Simulation summary

compound; case; theory; remark; Zn 2p binding energy relative to the average for zinc in the defect-free film [eV]
amorphous InGaZnO_x (In/Ga/Zn molar ratio 2/1/2); "Zn atom (neighbours O at 1.98, 2.00 and 2.02 Å; H at 1.65 Å; nearest metal Ga at 2.94 Å; 1.65 Å from the defect) at an O vacancy holding one H (charge +1; as H on metal; the missing O was bonded to 1 Ga and 3 Zn; nearest metals Zn at 2.0 Å, Zn at 2.2 Å, Ga at 2.3 Å, Zn at 2.7 Å and Zn at 3.3 Å)"; LAK ΔSCF on r2SCAN geometries; "not checked against measurements; a learned potential made the glass; without the cell's charged background, about 0.2 eV higher per unit of positive charge"; 0.10
amorphous In-Ga-Zn oxide (In:Ga:Zn = 1:4:1); "Zn atom (neighbours O at 1.94, 2.01 and 2.03 Å; H at 1.62 Å; nearest metal Ga at 2.92 Å; 1.57 Å from the defect) at an O vacancy holding one H (charge +1; as H on metal; the missing O was bonded to 2 Ga and 1 Zn; nearest metals Zn at 1.6 Å, Ga at 1.7 Å, Ga at 3.1 Å, Ga at 3.1 Å and Ga at 3.3 Å)"; LAK ΔSCF on r2SCAN geometries; "not checked against measurements; a learned potential made the glass; without the cell's charged background, about 0.2 eV higher per unit of positive charge"; 0.20